compound; symmetry; system; method; DOS within ~0.2 eV of EF [states/eV per atom]
platinum (Pt); -; film, in (001) orientation,, about 10 Å thick, with Rh for the outermost Pt; PBEsol; 2.120
Pd-Zn-Al compound PdZnAl; F4̄3m; (1 1 0)-oriented surface, 8.3 Å film; PBE; 0.383